[OFR2] ordered Lu2Zr0.5Ti1.5O7 (space group No. 166) (remark: doubtful: it includes the strain energy of another functional's geometry): mixing energy relative to Lu2Ti2O7 and Lu2Zr2O7 in the Fd-3m structure = 0.731 meV/atom